{"formula": "Zn4TeSe2S", "sg": "I-42m", "xc": "r²SCAN", "hole mass (in the ab plane) [m_e]": 0.75, "hole mass (along c) [m_e]": 0.58}